DFT results

1. Pt4SeS7, sheet, +0.5% biaxial strain in its plane: GLLB-SC effective mass of electrons 0.75 m_0
2. AlInZn3O6 (space group R3m): DFT-PBEsol (remark: doubtful: the gap is so narrow that the bands may be inverted) effective mass of electrons 0.14 m_0
3. Y2SeTe2 (space group P-6m2): DFT-PBE effective mass of electrons 0.95 m_0
4. TiHfSr2O6 (space group Pmm2), -1.5% biaxial strain in the (010) plane: DFT-PBE (remark: doubtful) effective mass of electrons 0.90 m_0
5. GaInAl2O6 (space group P-6m2): DFT-PBE effective mass of electrons 0.26 m_0
6. MgSiO3 (space group R32), +1.2% uniaxial strain along [1-100]: PBEsol+D3 effective mass of electrons 0.36 m_0
7. HfAl2PbO6 (space group I-42m): DFT-PBE effective mass of electrons 1.01 m_0
8. InGaN2 (space group P3m1), +0.5% uniaxial strain along [0001]: GLLB-SC effective mass of electrons 0.10 m_0
9. MoCrO6, isolated sheet: DFT-PBEsol effective mass of electrons 0.93 m_0
10. CuAu-ordered InAlAs2, +0.8% uniaxial strain along [110]: DFT-PBE effective mass of electrons 0.06 m_0
11. h-BN (space group P63/mmc), -1.5% biaxial strain in the (0001) plane: GFN1-xTB (tight binding) effective mass of electrons 0.71 m_0
12. In2Cu2S3Se (space group C2): PBE+D4+U effective mass of electrons 0.09 m_0